First-principles data

## Ir2 Mn1 Ta1 in P4/mmm, spins 120° spiral
DFT (PBEsol) results
remark: doubtful
E − E(FM start): 34.58 meV per Mn atom

## Co2 Mn1 Ta1 in P4/mmm, spins up-up-down
DFT (PBEsol) results
remark: doubtful
E − E(FM start): 43.05 meV per Mn atom

## Au1 Cs1 Mn1 Te2 in Cmme, spins 120° spiral
hybrid DFT (HSE06) results
remark: doubtful: the k-mesh, or the interpolation on it, may be too coarse
E − E(FM start): -107.8 meV per Mn atom

## As2 Ba1 Mn1 Ni1 in I4̄m2, spins up-up-down
hybrid DFT (HSE06) results
remark: doubtful
E − E(FM start): 19.17 meV per Mn atom

## Hf2 Ir1 Mn3 in R3̄m, spins up-up-down
MS-B86bl results
remark: doubtful: it includes the strain energy of another functional's geometry
E − E(FM start): -138.4 meV per Mn atom

## Y3Ni2MnAl3 in P-62m, spins up-up-down
DFT (LDA) results
remark: doubtful
E − E(FM start): -12.56 meV per Mn atom

## Mn3 Pt1 in Pm3̄m, spins 120° order
DFT (LDA) results
remark: doubtful: it includes the strain energy of another functional's geometry
E − E(FM start): -105.1 meV per Mn atom

## Ir8 Mn1 Re1 in P4/m, spins up-up-down
DFT (PBEsol) results
remark: doubtful
E − E(FM start): 16.11 meV per Mn atom

## Mn1 P1 Pd1 in Pmmn, spins up-down-up-down
DFT (r2SCAN) results
remark: doubtful: it includes the strain energy of another functional's geometry
E − E(FM start): 401.5 meV per Mn atom

## Mn1 Se4 Sn1 in P2/m, spins 90° spiral
r2SCAN+rVV10 results
remark: doubtful
E − E(FM start): 29.61 meV per Mn atom

## Au2 Li1 Mn1 in Fm3̄m, spins tetrahedral
WC results
remark: doubtful
E − E(FM start): 27.20 meV per Mn atom

## Mn₂N (dimanganese nitride) in P3̄1m, spins up-up-down
mBEEF results
remark: doubtful: it includes the strain energy of another functional's geometry
E − E(FM start): -104.1 meV per Mn atom

## Al1 Mn1 Ru1 Ti1 in F4̄3m, spins up-up-down-down
mBEEF results
remark: doubtful: it includes the strain energy of another functional's geometry
E − E(FM start): 102.3 meV per Mn atom

## manganese aluminum boride MAB phase, spins up-up-down
OFR2 results
remark: doubtful: it includes the strain energy of another functional's geometry
E − E(FM start): -1.780 meV per Mn atom

## Nb2VMn3 in P63/mmc, spins 120° order
DFT (PBEsol) results
E − E(FM start): -0.457 meV per Mn atom

## MnIr3 in I4/mmm, spins 120° spiral
DFT (r2SCAN) results
remark: doubtful
E − E(FM start): -107.7 meV per Mn atom

## Al2 Ga1 Mn1 in P6₃/mmc, spins up-down-up-down
WC results
remark: doubtful: it includes the strain energy of another functional's geometry
E − E(FM start): 3.707 meV per Mn atom

## MnAl (manganese aluminum) in P4/mmm, spins up-up-down
DFT (r2SCAN) results
remark: doubtful
E − E(FM start): 41.65 meV per Mn atom

## Al2 Ir3 Mn1 in P3̄m1, spins up-up-down-down
DFT (LDA) results
remark: doubtful
E − E(FM start): 49.14 meV per Mn atom

## MnCo2B4 in Immm, spins up-down-up-down
DFT (r2SCAN) results
remark: doubtful
E − E(FM start): 16.78 meV per Mn atom